Formula, Symmetry, Theory, Theoretical band gap [eV]
Nb2WMo2, I4/mmm, PBEsol, 0.00